Computed values

Q: What does DFT-LDA give for a neutral arsenic-on-aluminum antisite (As(Al)) (next to 4 P) in orthorhombic Al₃GaP₃As (No. 38) (32-site supercell, all Δμ = 0 relative to the elemental phases) (remark: doubtful: it includes the strain energy of another functional's geometry)?
A: The defect formation enthalpy ΔHf is 2.58 eV.

Q: What does r²SCAN give for a neutral Rb antisite on the K site in Au₃Bi₂KRb₂ (R3̄m) (32-atom cell, μi = μi(pure element))?
A: The defect formation enthalpy ΔHf is -0.14 eV.